Calculated properties

crystal  symmetry  method  remark  κL,c(300 K) [W m⁻¹ K⁻¹]
rhombohedral AlTe  #160  rev-vdW-DF2  doubtful: two programs disagree under rev-vdW-DF2  1.639